Computed values

NiAs-type MgTe (P6_3/mmc), (10-10) facet, 7.2 Å film; GGA-PBE (remark: doubtful: it includes the strain energy of another functional's geometry); surface energy: 0.36 J/m²
AlCu (C2/m), (100) surface, 8.6 Å film; PET-OMat-S (machine-learned potential); surface energy: 0.77 J/m²
rhombohedral In4GaP2As3 (R3m), (11-20) facet, 8.4 Å film; PBE+D3 (remark: doubtful: it includes the strain energy of another functional's geometry); surface energy: 0.60 J/m²
β-SbO2 (C2/c), (001) surface, 6.5 Å film; PW91 (remark: doubtful: it includes the strain energy of another functional's geometry); surface energy: 1.28 J/m²
fluorite-type LuH2 (Fm-3m), (111) facet, 14.5 Å film; GGA-PBE; surface energy: 0.86 J/m²
Zn2SeTe (P3m1), (11-20) surface, 4.1 Å film; LDA; surface energy: 0.35 J/m²
rhombohedral BaPbSSe (R3m), (11-20) facet, 9.0 Å film; GGA-PBE; surface energy: 0.36 J/m²
hexagonal Ta2NbN3 (P-62m), (10-10) facet, 17.7 Å film; PET-OMAD-S (machine-learned potential); surface energy: 3.14 J/m²
rhombohedral Pb2SeTe (R-3m), (11-20) facet, 6.7 Å film; LAK (remark: doubtful: it includes the strain energy of another functional's geometry); surface energy: 0.45 J/m²
corundum-type In2O3, (0001) facet, 9.7 Å film; GGA-PBEsol; surface energy: 1.20 J/m²
ZrSiSe (P4/nmm), (100) surface, 5.4 Å film; GGA-PBE (remark: doubtful: it includes the strain energy of another functional's geometry); surface energy: 1.62 J/m²
monoclinic HfZrO4 (P2_1), (001) facet, 10.4 Å film; MACE-MPA-0 (machine-learned potential); surface energy: 2.05 J/m²